{"formula": "Mn2B", "sg": "I4/mcm", "xc": "DFT-HSE06", "density of states N(E) averaged over approximately EF ± 0.4 eV [states/eV per atom]": 0.534}
{"formula": "Ba2Y2O5", "sg": "C2/m", "xc": "DFT-PBEsol", "static dielectric constant": 17}
{"formula": "MgCd2ZnSe4", "sg": "Pm", "xc": "evGW@r2SCAN", "calculated Eg (direct) [eV]": 2.549}
{"formula": "NiAl7", "sg": "Fm-3m", "case": "same cell size and shape as TiAl7", "xc": "WC", "remark": "doubtful: the k-mesh, or the interpolation on it, may be too coarse", "density of states N(E) averaged over approximately EF ± 0.2 eV [states/eV per atom]": 0.487}
{"formula": "Hf2TaWSi2", "sg": "P-4m2", "xc": "r2SCAN+SOC", "volume [A^3/atom]": 17}
{"formula": "Sr2CoZnO2Se2", "sg": "P3m1", "case": "uniaxial strain ∥ [11-20]: -1%", "xc": "DFT-PBEsol", "remark": "not the ground state; doubtful: the k-mesh, or the interpolation on it, may be too coarse; without LO-TO splitting", "ω_max(Γ) [cm^-1]": 619}
{"formula": "Hf2S3Te", "sg": "P3m1", "xc": "DFT-HSE06", "remark": "doubtful: it includes the strain energy of another functional's geometry", "ΔEf [eV per atom]": -1.5}
{"formula": "MgNiTh2N4", "sg": "Pmm2", "case": "+1.5% shear deformation between [001] and [100]", "xc": "DFT-r2SCAN", "mean nearest-neighbour distance [angstrom]": 2.184, "shortest Th–neighbor distance in the first coordination shell [angstrom]": 2.282, "longest center-to-vertex distance in the Th coordination polyhedron [angstrom]": 2.782}
{"formula": "SnGe2C", "sg": "R3m", "case": "at 6 GPa", "xc": "DFT-r2SCAN", "volume [A^3/atom]": 18}
{"formula": "Mo2BP", "sg": "P63/mmc", "xc": "DFT-HSE06", "compression modulus [GPa]": 264}
{"formula": "In3GaAlAs5", "sg": "R3m", "xc": "DFT-r2SCAN", "ΔEf [eV per atom]": -0.4}
{"formula": "Mg2CaBN3", "sg": "P63/mmc", "xc": "HSE12", "remark": "without LO-TO splitting", "ω_max(Γ) [cm^-1]": 1847}
{"formula": "IrNiSi", "sg": "P42/mmc", "xc": "GAM", "ΔEf [eV per atom]": -0.6}
{"formula": "Hf2IrAl3", "sg": "R-3m", "xc": "OFR2", "calculated band gap [eV]": 0.0}
{"formula": "RbNa2CuO2", "sg": "I4mm", "case": "on the lattice of KNa2CuO2", "xc": "TASK", "calculated band gap [eV]": 3.2}
{"formula": "ScBiO3", "sg": "Cc", "case": "-1.5% biaxial strain in the (001) plane", "xc": "DFT-HSE06", "calculated Eg (direct) [eV]": 4.105, "strain energy [meV per atom]": 3.259, "⟨σ∥⟩ (tension positive) [GPa]": -2.550}